Simulation summary

a-InGaZnO$_{4}$, O atom (bonded to 1 In, 1 Ga and 1 Zn; 3.07 Å from the defect) at an O vacancy holding one H (charge +1; as H on metal; the missing O was bonded to 2 In and 1 Zn; nearest metals In at 2.0 Å, In at 2.2 Å, Zn at 2.6 Å, Ga at 3.4 Å and Ga at 3.6 Å)
functional: LAK on r2SCAN geometries
remark: such values missed their lab check; a learned potential made the glass; includes a lasting rearrangement of the glass
¹⁷O quadrupolar coupling constant C_Q: 4.63 MHz